Calculated properties

| Compound | Symmetry | Case | Functional | DOS within ~0.2 eV of E_F [states/eV per atom] | DOS spin polarization near E_F [%] | Maximum local spin moment [μ_B] |
|---|---|---|---|---|---|---|
| (110) cubic Co1 Cu3 surface | Fm-3m, no. 225 | film thickness 4.1 Å | DFT-PBE | 1.047 | -71.54 | 1.670 |